Simulation summary

## Ga$_{2}$O$_{3}$ (amorphous), O atom (bonded to 3 Ga; 3.23 Å from the defect) at an O vacancy holding one H (charge -1; as H on metal; the missing O was bonded to 3 Ga; nearest metals Ga at 1.4 Å, Ga at 1.7 Å, Ga at 2.1 Å, Ga at 3.1 Å and Ga at 3.5 Å)
r²SCAN results
remark: not checked against measurements; a learned potential made the glass; metals trap two of the electrons; without the cell's charged background, about 0.2 eV higher per unit of positive charge; with the core hole its sign may differ
ΔE$_{B}$(O 1s, initial state) with respect to the pristine-film O average: 0.05 eV
O 1s binding energy shift without final-state effects, relative to the same atom in the absence of the defect: -0.09 eV

## amorphous In-Ga-Zn oxide (In:Ga:Zn = 1:4:1), O atom (bonded to 2 In, 1 Ga and 1 Zn; 3.88 Å from the defect) at interstitial H (charge -1; as a hydroxyl; nearest metals Ga at 2.4 Å, Zn at 2.5 Å, Ga at 2.8 Å, In at 2.8 Å and Zn at 3.0 Å)
r²SCAN results
remark: not checked against measurements; a learned potential made the glass; metals trap two of the electrons, and in HSE06 such forms are almost never as stable as charge +1; without the cell's charged background, about 0.2 eV higher per unit of positive charge; with the core hole its sign may differ
ΔE$_{B}$(O 1s, initial state) with respect to the pristine-film O average: -0.01 eV
O 1s binding energy shift without final-state effects, relative to the same atom in the absence of the defect: 0.01 eV

## non-crystalline In-Zn oxide of metal composition In:Zn = 1:2, O atom (bonded to 1 In and 3 Zn; to 1 In and 2 Zn without the defect; 3.61 Å from the defect) at an O vacancy with two H 4.1 and 4.2 Å away (charge 0; as two H on metals; the missing O was bonded to 4 In; the metals nearest to the vacant site are In at 2.3 Å, In at 2.6 Å, In at 2.6 Å, In at 2.8 Å and Zn at 3.0 Å)
r²SCAN results
remark: not checked against measurements; a learned potential made the glass; with the core hole its sign may differ
ΔE$_{B}$(O 1s, initial state) with respect to the pristine-film O average: 0.50 eV
O 1s binding energy shift without final-state effects, relative to the same atom in the absence of the defect: 0.44 eV

## amorphous Ga-Zn oxide (Ga:Zn = 2:1), O atom (bonded to 1 Ga and 2 Zn; to 1 Ga and 3 Zn without the defect; 2.48 Å from the defect) at an O vacancy holding one H (charge -1; as H on metal; the missing O was bonded to 2 Ga and 1 Zn; nearest metals Ga at 1.7 Å, Zn at 2.0 Å, Ga at 2.5 Å, Zn at 3.0 Å and Ga at 3.1 Å)
r²SCAN results
remark: not checked against measurements; a learned potential made the glass; metals trap two of the electrons; without the cell's charged background, about 0.2 eV higher per unit of positive charge; with the core hole its sign may differ
ΔE$_{B}$(O 1s, initial state) with respect to the pristine-film O average: -0.42 eV
O 1s binding energy shift without final-state effects, relative to the same atom in the absence of the defect: -0.48 eV